Calculated properties

With GFN1-xTB (tight binding), we obtain for SnSi<sub>3</sub> (R3m, rhombohedral) (-1.5% biaxial strain parallel to (0001)) an elastic strain energy of 4.752 meV/atom and an avg. in-plane stress (+ = tension) of -2.078 GPa.